Within HSE06 on r2SCAN geometries, a Zn atom (bonded to 4 O at 1.88 to 2.40 Å) in amorphous Ga-Zn oxide (Ga:Zn = 1:2) (defect-free, quenched sample 4) (remark: such values missed their lab check; a learned potential made the glass) is found to have a quadrupole coupling C_Q of ⁶⁷Zn of 48.2 MHz.

Within LAK on r2SCAN geometries, a Zn atom (bonded to 4 O; 3.06 Å from the defect) at interstitial H (charge +1; as a hydroxyl; nearest metals Zn at 2.6 Å, Zn at 2.6 Å, Zn at 2.7 Å, Zn at 3.1 Å and Ga at 3.4 Å) in amorphous gallium zinc oxide with an atomic Ga:Zn ratio of 1:5 (remark: such values missed their lab check; a learned potential made the glass; includes a lasting rearrangement of the glass) is found to have a quadrupole coupling C_Q of ⁶⁷Zn of 24.0 MHz.